First-principles data

We ran PBEsol+SOC on MnP-type ZrTe in Pnma and found that its resistivity ρ at 300 K is 73.0 μΩ-cm.